Simulation summary

| formula | space group | case | functional | result |
|---|---|---|---|---|
| orthorhombic YPd2Au5 intermetallic | Pbam | - | DFT (r2SCAN) | resistivity times mean free path along worst axis 31.7 ×10⁻¹⁶ Ω m² |
| tetragonal NbV2Ir intermetallic | P4_2/mmc | 193Ir Mössbauer spectroscopy | DFT (r2SCAN) | isomer shift against Ir metal (Ir) 2.09 mm/s |
| orthorhombic FePtAl intermetallic | Cmcm | - | DFT (r2SCAN) | volume 13.7 Å³/atom |
| monoclinic Mg2Ir2Al3 intermetallic | C2/m | - | DFT (r2SCAN) | width of hyperbolic range 0.00 eV; mean interband ε2 from 800 to 2500 nm 35 |